Fe3BaTl2F12 (space group No. 12) / r²SCAN+U / effective hole mass along a direction tilted 21° from the normal to the a–b plane 12 m_0 / m*h,b 38 m_0
Zn2IrLa2 (space group No. 12) / r²SCAN / ε2^inter(3 eV) 13 / ε2^inter(5 eV) 6.7
Co2Rh3Pt3 (space group Pmmm) / r²SCAN / heat of formation -0.08 eV/atom
PtMnCuS4 (space group No. 74) / r²SCAN / Mn quadrupolar coupling constant CQ (absolute value) 10.6 MHz / highest ν_NQR(Mn) 2.99 MHz